crystal  symmetry  case  functional  result
LaAg2Ga3  P6/mmm  (11-20) surface  DFT (r2SCAN)  surface energy γ 0.8 J m⁻²
magnesium tantalum oxide Mg₅Ta₄O₁₅  P3̄c1  -  hybrid DFT (HSE06)  calculated band gap 4.3 eV
intermetallic TaZnAl  Amm2  -  DFT (r2SCAN)  net magnetization 0.0 μ_B/atom
intermetallic Ti₃Tc₂Pd  P3̄m1  -  DFT (r2SCAN)  volume per atom 15 Å3/atom
ScCuPb  P63mc  (10-11) surface  DFT (r2SCAN)  surface energy γ 1.3 J m⁻²
Sr2RhZn  R3m  -  DFT (r2SCAN)  ρ_calc 4.39 g/cm3; energy relative to competing phases -48 meV atom⁻¹; cohesive energy (E_coh) 3.00 eV per atom; electronic DOS g(EF) 0.80 per eV per atom
intermetallic ZrNi₄Sn  F4̄3m  -  DFT (r2SCAN)  largest atom-resolved magnetic moment 0.21 Bohr magnetons; μ0M 0.09 T; magnitude of the spin polarisation of the Fermi-level density of states 24 %; E(lowest non-FM order) − E(FM) 5 meV per magnetic atom
LaIr2Al9  I41/amd  (211) surface  DFT (r2SCAN)  surface energy γ 1.2 J m⁻²
niccolite (nickel monoarsenide)  -  (101̄1) face, nonmagnetic calculation  DFT (r2SCAN)  surface energy γ 0.9 J m⁻²
Cd₃Pt(H₂PO₃)₈·4H₂O  P1  -  r2SCAN+rVV10  elastic shear modulus 17 GPa; Young's modulus of elasticity 43 GPa
erbium palladium platinum boride Er₂Pd₂Pt₄B  P4/mmm  (001) face  RPA, on RPBE's structures  CO adsorption energy (RPA) -1.85 eV
MgF2  Pa-3  (111) surface  r2SCAN+rVV10  IP 9.4 eV